At the DFT (PBE) level, Gd2SeP (R-3m) (+1% biaxial strain in the (0001) plane) shows a net moment of 0.00 μB per atom.
According to DFT (PBEsol), Cs2MnF4 (I4/mmm, No. 139) (P = 2 GPa) has a net moment of 0.71 μB per atom.
At the DFT (PBE) level, YFeNi4Se8 (F-43m, No. 216) (P = 6 GPa) shows a net moment of 0.02 μB per atom.
According to DFT (PBEsol), Mn3SeO6 (R3, No. 146) (at the lattice parameters of Mn3WO6) has a net moment of 0.70 μB per atom.
According to PBE+U, a 2D sheet of CrOBr (isotropic in-plane strain of -1.5%) has a net moment of 1.00 μB per atom.
At the DFT (PBE) level, Fe3Co2Mn (P4/mmm) (-1% biaxial strain in the (001) plane) shows a net moment of 2.03 μB per atom.
According to DFT (PBE), Fe5Ni (P-6m2) (remark: not the ground state; doubtful) has a net moment of 0.39 μB per atom.
According to PBEsol0, ScBi2FeO6 (R3) (+4.5% shear strain between [11-20] and [0001]) (remark: not the ground state) has a net moment of 0.50 μB per atom.
At the PBE+U level, SrCo2Ge2O8 (P1) shows a net moment of 0.61 μB per atom.
At the PW91 level, a sheet of VSSe (+1% biaxial strain in its plane) shows a net moment of 0.33 μB per atom.
According to DFT (PBEsol), Cu2SeSO8 (Amm2, No. 38) ((001)-plane biaxial strain: -2%) has a net moment of 0.17 μB per atom.
At the DFT (PBEsol) level, double perovskite Ba2NiWO6 (sheared by +2.25% between the [110] and [001] axes) shows a net moment of 0.20 μB per atom.